Relaxed structures from a DFT study of a free-standing 2.86 nm thick (001) film of Ru2Al3 (I4/mmm); 20 atomic layers, both faces Al-terminated and cut 1.26 Å above the next Ru layer

They can include metastable forms, forms that only their symmetry keeps from distorting, and reference structures, such as a clean host or a free molecule. Many lattices were held, and may come from another functional.

A film (12 Al and 8 Ru atoms), relaxed in PBEsol:
20
Lattice="3.076 0 0 0 3.076 0 0 0 42" pbc="T T F"
Al 1.538 1.538 7.593
Ru 0 0 8.777
Al 1.538 1.538 10.319
Ru 0 0 11.801
Al 1.538 1.538 13.072
Al 0 0 14.66
Ru 1.538 1.538 15.919
Al 0 0 17.424
Ru 1.538 1.538 18.931
Al 0 0 20.193
Al 1.538 1.538 21.807
Ru 0 0 23.069
Al 1.538 1.538 24.576
Ru 0 0 26.081
Al 1.538 1.538 27.34
Al 0 0 28.928
Ru 1.538 1.538 30.199
Al 0 0 31.681
Ru 1.538 1.538 33.223
Al 0 0 34.407

A film (12 Al and 8 Ru atoms), relaxed in r2SCAN:
20
Lattice="3.076 0 0 0 3.076 0 0 0 42" pbc="T T F"
Al 1.538 1.538 7.602
Ru 0 0 8.763
Al 1.538 1.538 10.32
Ru 0 0 11.808
Al 1.538 1.538 13.072
Al 0 0 14.656
Ru 1.538 1.538 15.915
Al 0 0 17.427
Ru 1.538 1.538 18.939
Al 0 0 20.199
Al 1.538 1.538 21.801
Ru 0 0 23.061
Al 1.538 1.538 24.573
Ru 0 0 26.085
Al 1.538 1.538 27.344
Al 0 0 28.928
Ru 1.538 1.538 30.192
Al 0 0 31.68
Ru 1.538 1.538 33.237
Al 0 0 34.398
